Computed values

## orthorhombic Ti2RuMoN2 [Imm2, No. 44]
DFT (PBEsol) results
remark: without LO-TO splitting
maximum zone-center phonon frequency (no LO-TO splitting): 630 cm⁻¹

## monoclinic ScBr2Cl [C2/m, No. 12]
PET-OMat-S+D3(BJ) (machine-learned potential) results
bulk modulus B: 14 GPa

## orthorhombic LuGaO3 [Imma, No. 74]
MACE-MPA-0 (machine-learned potential) results
volume per atom: 11 Å3/atom

## orthorhombic RhIn2 [Cmc2_1, No. 36]
HSE06 hybrid DFT results
calculated bandgap energy: 0.0 eV

## tetragonal AgBSiO4 [I-4, No. 82]
r2SCAN meta-GGA results
ρ: 4.461 g/cm3
average nearest-neighbour interatomic distance: 1.624 angstrom
lattice constant a: 4.757 angstrom
c: 6.935 angstrom
mean distance between the silicon site and the 4 closest atoms: 1.627 angstrom

## tetragonal BaMg2AgAu [I4mm, No. 107]
PET-OMat-S (machine-learned potential) results
bulk modulus B: 37 GPa

## L12 NiPt3
r²SCAN+rVV10 results
density of states within about 0.2 eV of the Fermi energy: 1.317 states/eV per atom
average v_F: 3.264 10⁵ m/s
maximum site-projected spin moment: 1.020 μB

## Mg2SeTe [I-42d], +2.4% biaxial strain in the (001) plane, other dimensions held
HSE06+BSE results
589 nm refractive index with excitonic contributions included: 2.615

## monoclinic Sn2STeSe2 [Cm, No. 8]
PET-MAD-S 1.6+D3(BJ) (machine-learned potential) results
remark: doubtful: it relaxed to a cell whose proportions differ from the given one's by over 8%
volume per atom: 34 Å3/atom

## monoclinic LaIn2SbTe6 [Pm, No. 6]
rVV10 results
volume per atom: 38 Å3/atom

## trigonal WNbMo4 [P-3m1, No. 164]
rev-vdW-DF2 results
calculated bandgap energy: 0.0 eV

## tetragonal K2CaMgAs2 [P-4m2, No. 115]
DFT (PBEsol) results
formation energy: -0.8 eV per atom

## monoclinic In3GaAs3Sb [Pm, No. 6]
SOGGA results
remark: without LO-TO splitting
maximum zone-center phonon frequency (no LO-TO splitting): 227 cm⁻¹

## rhombohedral Ba4N2HCl [R-3m, No. 166]
HSE06 hybrid DFT results
calculated bandgap energy: 2.0 eV

## tetragonal TaAu [P4/mmm, No. 123]
MS2 results
formation energy: -0.1 eV per atom

## rhombohedral InGa4NAs4 [R3m, No. 160]
r2SCAN meta-GGA results
volume per atom: 21 Å3/atom

## hexagonal Ba3SrGa4Si4 [P-6m2, No. 187], -2.25% [0001] uniaxial strain
PET-MAD-S 1.6 (machine-learned potential) results
volume per atom: 25 Å3/atom

## monoclinic SrCaCoAl [Cm, No. 8]
SevenNet-0 (machine-learned potential) results
volume per atom: 29 Å3/atom

## monoclinic Ca2Hf3O8 [C2/m, No. 12]
r²SCAN+D3(BJ)-ATM results
remark: doubtful: it includes the strain energy of another functional's geometry
formation energy: -3.7 eV per atom

## trigonal Sc3NiPt2 [P-3m1, No. 164]
PET-OMAD-S (machine-learned potential) results
bulk modulus B: 128 GPa

## triclinic CsKSb2SSe3 [P1, No. 1], (001) biaxial strain, ε = -2.25%
CAM-B3LYP results
calculated smallest valence-to-conduction band gap at the same k-point: 4.867 eV

## rhombohedral Cd2Hg2ZnS5 [R3m, No. 160]
HSE06 hybrid DFT results
volume per atom: 25 Å3/atom

## tetragonal AuCoP [P4/nmm, No. 129], at the lattice parameters of RhCoP
PBEsol+DMFT results
highest long-lived on-site d-electron moment in the paramagnetic (PM) phase: 0.098 μB
max. d-shell μ_inst: 1.319 μB
quasi-particle mass in units of the bare band mass: 1.148

## orthorhombic V2B3 [Cmcm, No. 63], +1% [100] uniaxial strain
r2SCAN meta-GGA results
longest V–X distance (X = first-shell neighbor): 2.362 angstrom
mean lateral strain ε_lat: -0.172 %